hexagonal lithium germanide Li<sub>9</sub>Ge<sub>4</sub> (#194), -2.4% uniaxial strain along [0001]; PBE; unit-cell edge length a 4.472 Å; unit cell dimension c 23.22 Å; D<sub>calc</sub> 2.915 g/cm³; average nearest-neighbor distance 2.559 Å; minimum first-shell distance around Ge 2.390 Å; distance from germanium to the furthest atom in its first coordination sphere 3.126 Å [measured: unstrained Li9Ge4 (Cmcm): density = 2.71 g/cm³ (single crystal, X-ray density, X-ray diffraction)]
Nb3CN2 (Immm); revPBE; density of electronic states g(E) within roughly 0.2 eV on either side of the Fermi level 0.431 states/eV per atom
ScGa3C3 (P63/mmc); PET-OMat-S (machine-learned potential); bulk elastic modulus 143 GPa
tetragonal strontium titanium tin oxide Sr<sub>2</sub>TiSnO<sub>6</sub> (#87), -1.6% uniaxial strain along [001]; CHGNet 0.3.0+D3(BJ) (machine-learned potential); atomic volume 12.6 Å^3/atom